[hybrid DFT (HSE06)] PaHSeI [R3m]: theoretical smallest direct gap = 2.26 eV